[rev-vdW-DF2] ReSSe (P3m1): formation energy = -0.2 eV/atom